DFT results

crystal  space group  case  functional  separation of the aluminum–nitrogen neighbours most extended by the load at 0% applied tensile strain [Å]  separation of the aluminum–nitrogen neighbours most extended by the load at 1% applied tensile strain [Å]  separation of the aluminum–nitrogen neighbours most extended by the load at 2.5% applied tensile strain [Å]  separation of the aluminum–nitrogen neighbours most extended by the load at 5% applied tensile strain [Å]  separation of the aluminum–nitrogen neighbours most extended by the load at 7.5% applied tensile strain [Å]  separation of the aluminum–nitrogen neighbours most extended by the load at 10% applied tensile strain [Å]
aluminum nitride (AlN)  P6₃mc  ordered alloy formed by replacing 1 out of every 8 Al atoms with Mn, WZ structure, P3m1 Al₇MnN₈ cell, charge state q = 0, tension ∥ [0001], other σ_ij = 0  DFT-r2SCAN  1.901  1.909  1.924  1.955  1.994  2.042